DFT results

m-Hf₀.₅Zr₀.₅O₂ (space group P21/c) with substitutional Sc at 6.25% of cation sites and Cl at 3.12% of anion sites, stress-free, one quasi-random Hf15Zr15Sc2O62Cl2 cell | r2SCAN+rVV10 | effective coordination number (ECN) of O: 3.4 | d_mean(O), bond length: 2.137 Å | effective coordination number (ECN) of Cl: 3.3 | d_mean(Cl), bond length: 2.529 Å
amorphous In-Zn mixed oxide with a molar In-to-Zn ratio of 5:1, O atom (bonded to 3 In and 2 Zn at 2.09 to 2.61 Å), defect-free, quenched sample 3 | LAK on r2SCAN geometries (remark: such values missed their lab check; a learned potential made the glass) | ¹⁷O quadrupolar coupling constant C_Q: 1.89 MHz
HfZrO₄ (hafnium zirconate) (Pc, no. 7), silicon incorporated on the hafnium sublattice complexed with carbon incorporated on the oxygen sublattice, polar orthorhombic phase, Hf and Zr in alternate (001) planes, charge +1, spin 1/2, on the O site with 2 Hf and 1 Zr at a mean 2.11 Å, about C1 symmetry, nucleus: Zr with 7 O at 2.09 to 2.26 Å, 3.12 Å from the atom with the most spin | hybrid DFT (HSE06) (remark: the isotropic part lacks core polarization) | axial hyperfine parameter b of ⁹¹Zr (defined by A∥ = a + 2b): -1.71 MHz
TiSi₂ (titanium disilicide) (Cmcm, no. 63), Os impurity, rich limits set by the pure elements or spontaneous vacancies, ignoring other compounds | optB86b-vdW on r2SCAN geometries (remark: the same calculation in r2SCAN missed its lab check; this route is in doubt) | equilibrium activation energy for diffusion by the Ti vacancy mechanism, relative to its most stable site (Ti-rich limit): 9.78 eV | Q (V_Ti mechanism, equilibrium, Si-rich, from the most stable site): 5.54 eV
(011̄2) CrF₃ at the fivefold site, reaction Cr(acac)* + 2 F* → Cr vacancy + CrF2(acac)(g) at a top Cr atom (originally bonded to 5 F), 1.27 nm² cell | HSE06-D3(BJ)//r2SCAN+rVV10 (remark: not checked against measurements; includes a rearrangement of the surface) | desorption energy of the volatile etch product: 6.34 eV
gas-phase ion-pair formation e⁻ + Mo(NMe2)2 → Mo(NMe2)⁻ + NMe2⁺ (rearranged) + e⁻ | PBE0-D3(BJ)//ωB97X-D3(BJ) (remark: not checked against measurements) | 0 K thermochemical threshold energy: 8.57 eV
AlN(10-10), with one NH2 on each top Al and one H on each top N, band of the Al-N stretch of NH2 bonded to Al and Mo (mixed with the wag of NH2 bonded to Al; 2 modes per cell) at the reacting site after the step N-H* + MoO2Cl2 → N-MoO2Cl* + HCl, 0.9 nm² cell | r2SCAN+rVV10 (remark: the product may have lower forms; less sure, as it couples to atoms that were held) | weight of the assigned motion in the band: 40 %
Mn_Mo at the (211) twin boundary in C11b MoSi₂, one solute atom per 0.85 nm² | DFT-PBEsol (remark: not checked against measurements) | change in Griffith work of interfacial separation per solute atom (Rice-Wang, negative if embrittling), solute at the energetically preferred site on either fracture surface: -0.66 eV
a-In–Ga–Zn–O with cation ratio In:Ga:Zn = 1:4:1, Ga atom (neighbours O at 1.86, 1.87, 1.95 and 2.17 Å; H at 1.75 Å; nearest metal Ga at 2.93 Å; 1.75 Å from the defect) at an O vacancy holding one H (charge +1; as H on metal; the missing O was bonded to 1 In, 1 Ga and 1 Zn; nearest metals Ga at 1.9 Å, In at 2.2 Å, Zn at 2.2 Å, Ga at 3.4 Å and Ga at 3.6 Å) | HSE06 ΔSCF on r2SCAN geometries (remark: not checked against measurements; a learned potential made the glass; without the cell's charged background, about 0.2 eV higher per unit of positive charge) | EB(Ga 2p) − ⟨EB(Ga 2p, defect-free film)⟩: 0.46 eV
RuCl₂(CO)₃/Al-terminated RuAl(100) with an Cl precoverage of 3.7 nm⁻², 1.07 nm² cell | r2SCAN+rVV10//rev-vdW-DF2 (remark: the same calculation in rev-vdW-DF2 missed its lab check on clean surfaces; the search may have missed a lower arrangement of the layer) | surface binding energy of the adsorbate, Eb (negative if bound): -4.33 eV
diffusion of the N vacancy along the Σ9 (221)[1-10] symmetric tilt grain boundary in rock-salt TiN | DFT (r2SCAN) (remark: not checked against measurements) | defect formation energy at the boundary minus that of the same defect in bulk TiN: -0.27 eV
reactant complex of the gas-phase ligand exchange AlF3 + Si(CH3)3(N(CH3)2) → Al(N(CH3)2)F2 + SiF(CH3)3, singlet | PBE0-D3(BJ)//ωB97X-D3(BJ) (remark: not checked against measurements) | enthalpy relative to the separated reactants at 298 K: -183.0 kJ/mol